Calculations on TiSe (space group Pnma, orthorhombic) (-2.4% (001) biaxial strain) with SevenNet-0 (machine-learned potential) yield an energy relative to the unstrained structure of 8.125 meV/atom and an avg. in-plane stress (+ = tension) of -3.021 GPa.
Calculations on Sc$_{4}$FeCo (space group P4/mmm, tetragonal) with LDA (remark: doubtful: it includes the strain energy of another functional's geometry) yield a ΔH$_{f}$ of -0.21 eV per atom.
With optB86b-vdW, we obtain for TaHf$_{2}$Cr$_{4}$Mo (space group Pmmm, orthorhombic) (keeping the TaNb$_{2}$Cr$_{4}$Mo lattice) a theoretical band gap E$_{g}$ of 0.00 eV.
Calculations on monoclinic WO$_{3}$ (space group P2$_{1}$/c, monoclinic) (+4.5% [010]/[001] shear strain) with HISS yield a CBM effective mass of 0.44 m0. As measured, unstrained WO3 (P21/c) has an electron mass of 0.9 m_e (298 K, approximate value).
With r2SCAN+D3(BJ), we obtain for TiVPtS$_{6}$ (space group Cm, monoclinic) (-2% (010) biaxial strain) a mean atomic volume of 18.0 Å3/atom.
With HSE06, we obtain for CoNiGa2 (space group P4mm) (remark: doubtful: the cells may be in different spin or electronic states, so their differences needn't come from the stated change) a density of electronic states g(E) within roughly 0.4 eV on either side of the Fermi level of 0.259 states/eV per atom.
Calculations on Rb$_{3}$NaS$_{2}$ (space group P-4m2, tetragonal) (keeping the Cs$_{3}$NaS$_{2}$ lattice) with HSE06 yield a theoretical band gap E$_{g}$ of 2.49 eV.
With r2SCAN+SOC, we obtain for Ag$_{2}$SiTe$_{3}$ (space group Imm2, orthorhombic) a mean atomic volume of 30.6 Å3/atom.
With HSE06, we obtain for BAlPSb (space group I2$_{1}$2$_{1}$2$_{1}$, orthorhombic) a theoretical band gap E$_{g}$ of 0.84 eV.
Calculations on LiSeAsO (space group Cm) with RPA@r2SCAN yield a ΔH$_{f}$ of -1.02 eV per atom.
Calculations on Sr$_{4}$ZnO$_{5}$ (space group I4/m, tetragonal) with rigid-ion Morse (force field) yield a Voigt–Reuss–Hill shear modulus of 45.12 GPa, an aggregate Young's modulus Y (VRH) of 114.2 GPa, a single-crystal elastic constant C11 of 158.5 GPa, a single-crystal elastic constant C12 of 53.40 GPa, a single-crystal elastic constant C13 of 34.94 GPa and a single-crystal elastic constant C33 of 168.2 GPa.
Calculations on S (space group P2$_{1}$/c, monoclinic) with HSE03 yield a theoretical band gap E$_{g}$ of 3.06 eV. Measurements on S (Fddd) find a band gap of 2.5 eV.